At the r²SCAN level, Pd<sub>3</sub>Sn in I4/mmm, No. 139 (in the Ni<sub>3</sub>Sn lattice) shows a mean NN distance of 2.583 Å and an average distance from the Pd site to its 12 nearest neighbors of 2.612 Å.
According to r²SCAN, Mo4WRu3 in I4/mmm (on the lattice of Ta4WRu3) has a mean NN distance of 2.641 Å and an average distance from the Mo site to its 8 nearest neighbors of 2.751 Å.
At the r2SCAN+D3(BJ) level, ZnN6 in P21/c (+2% biaxial strain in the (001) plane, other dimensions held) shows a mean NN distance of 1.281 Å, a min. Zn–1NN distance of 1.993 Å and a maximum distance from Zn to its first-shell neighbors of 2.037 Å.
At the r²SCAN level, Pb3Sn2Se4Te in R3m (+4.5% shear strain between [0001] and [1-100]) shows a mean NN distance of 2.954 Å, a min. Sn–1NN distance of 2.882 Å and a maximum distance from Sn to its first-shell neighbors of 3.279 Å.
According to r2SCAN+D3(BJ), monoclinic As<sub>2</sub>Se<sub>3</sub> ((010) in-plane biaxial strain of +2.25%, no out-of-plane cell relaxation) has a mean NN distance of 2.414 Å, a min. Se–1NN distance of 2.397 Å and a maximum distance from Se to its first-shell neighbors of 2.456 Å.
At the r²SCAN level, NiPt<sub>3</sub> in Pmmm, No. 47 (in the NiCu<sub>3</sub> lattice) shows a mean NN distance of 2.450 Å and an average distance from the Pt site to its 12 nearest neighbors of 2.513 Å.
At the r²SCAN level, Sn3ZnO4 in Pm (remark: doubtful) shows a mean NN distance of 2.043 Å and a unit-cell parameter c of 8.363 Å.
According to r²SCAN, Sn<sub>2</sub>Ge<sub>7</sub>Si<sub>3</sub> in P3m1, No. 156 (+4.5% shear, axes [1-100] and [11-20]) has a mean NN distance of 2.448 Å, a min. Si–1NN distance of 2.362 Å and a maximum distance from Si to its first-shell neighbors of 2.550 Å.
At the r²SCAN level, BaZnAuGa<sub>2</sub> in Imm2, No. 44 (in the BaMgAuGa<sub>2</sub> lattice) shows a mean NN distance of 2.846 Å and an average distance from the Zn site to its 4 nearest neighbors of 2.690 Å.
According to PBEsol, Nb<sub>10</sub>CoRh in C2/m, No. 12 ((100) in-plane biaxial strain of +3%, no out-of-plane cell relaxation) has a mean NN distance of 2.802 Å, a min. Co–1NN distance of 2.793 Å and a maximum distance from Co to its first-shell neighbors of 2.822 Å.
At the r²SCAN level, AuCuSb in F-43m, No. 216 (in the AuSnSb lattice) shows a mean NN distance of 2.940 Å and an average distance from the Cu site to its 4 nearest neighbors of 2.940 Å.
According to HSE06, BaSrCdAs2 in Cmc21 (-3% biaxial strain in the (001) plane, other dimensions held) has a mean NN distance of 2.863 Å, a min. Sr–1NN distance of 3.018 Å and a maximum distance from Sr to its first-shell neighbors of 3.575 Å.
At the r²SCAN level, KCaI<sub>2</sub>Br in P1, No. 1 ((001) in-plane biaxial strain of +3%, no out-of-plane cell relaxation) shows a mean NN distance of 3.120 Å, a min. Ca–1NN distance of 2.953 Å and a maximum distance from Ca to its first-shell neighbors of 3.243 Å.
According to PBEsol, Sn<sub>5</sub>Pb<sub>2</sub>Si<sub>3</sub> in R3m, No. 160 (in the Sn<sub>5</sub>Ge<sub>2</sub>Si<sub>3</sub> lattice) has a mean NN distance of 2.576 Å and an average distance from the Pb site to its 4 nearest neighbors of 2.795 Å.
At the r²SCAN level, BaSn<sub>2</sub>O<sub>3</sub> in C2/c, No. 15 (+2.25% shear, axes [001] and [010]) shows a mean NN distance of 2.160 Å, a min. Ba–1NN distance of 2.623 Å and a maximum distance from Ba to its first-shell neighbors of 2.717 Å.
According to r²SCAN, WTaCu<sub>2</sub> in P-6m2, No. 187 (in the TiTaCu<sub>2</sub> lattice) has a mean NN distance of 2.737 Å and an average distance from the W site to its 12 nearest neighbors of 2.739 Å.
At the HSE06 level, AlIn3S2Se4 in Cm (on the lattice of AlGa3S2Se4) (remark: doubtful: two programs disagree under PBEsol) shows a mean NN distance of 2.369 Å.
At the r²SCAN level, MnPtCu<sub>2</sub> in I4/mmm, No. 139 (under uniaxial strain of +4.5% in the [110] direction, other dimensions fixed) shows a mean NN distance of 2.644 Å, a min. Cu–1NN distance of 2.644 Å and a maximum distance from Cu to its first-shell neighbors of 2.763 Å.
At the r²SCAN level, Ni<sub>2</sub>CuZn in C2/m, No. 12 (in the Ir<sub>2</sub>CuZn lattice) shows a mean NN distance of 2.611 Å and an average distance from the Ni site to its 12 nearest neighbors of 2.672 Å.
At the r²SCAN level, AlPS<sub>3</sub>Se in P1, No. 1 ((001) in-plane biaxial strain of +1.6%, no out-of-plane cell relaxation) shows a mean NN distance of 2.123 Å, a min. Al–1NN distance of 2.282 Å and a maximum distance from Al to its first-shell neighbors of 2.405 Å.
According to r²SCAN, CdNbNi<sub>2</sub> in P4/mmm, No. 123 (in the CdNbPt<sub>2</sub> lattice) has a mean NN distance of 2.770 Å and an average distance from the Ni site to its 12 nearest neighbors of 2.867 Å.
According to r²SCAN, AgVGe in P4/nmm (on the lattice of MgVGe) has a mean NN distance of 2.648 Å and an average distance from the Ag site to its 9 nearest neighbors of 2.855 Å.
According to r²SCAN, InPS<sub>3</sub>Se in P1, No. 1 (under uniaxial strain of +3% in the [001] direction, other dimensions fixed) has a mean NN distance of 2.156 Å, a min. S–1NN distance of 2.049 Å and a maximum distance from S to its first-shell neighbors of 2.055 Å.
At the r2SCAN+D3(BJ) level, GeBiTe<sub>3</sub> in R-3, No. 148 (in the SiBiTe<sub>3</sub> lattice) shows a mean NN distance of 2.665 Å and an average distance from the Ge site to its 4 nearest neighbors of 2.542 Å.